DFT results

Compound  Theory  Remark  Result
single Ru atom adsorbed on Ir(100)  transition-state theory on PBEsol with r2SCAN+rVV10's prefactor  the same calculation in r2SCAN+rVV10 missed its lab check on barriers; the prefactor is assumed, and may be tenfold off  rate constant k_ex(25 °C) per path for exchange with a surface atom 0.00051 s⁻¹; rate constant k_ex(100 °C) per path for exchange with a surface atom 0.76 s⁻¹; rate constant k_ex(250 °C) per path for exchange with a surface atom 3100 s⁻¹; rate constant k_ex(400 °C) per path for exchange with a surface atom 310000 s⁻¹
gas-phase oxidative addition Rh(MeCp) + Si2H6 → Rh(MeCp)(SiH3)2  CCSD(T)//ωB97X-D3(BJ)  the same calculation in ωB97M-V missed its lab check on transition metals' reaction enthalpies  molar reaction enthalpy Δ_rH at T = 298 K -242.4 kJ mol⁻¹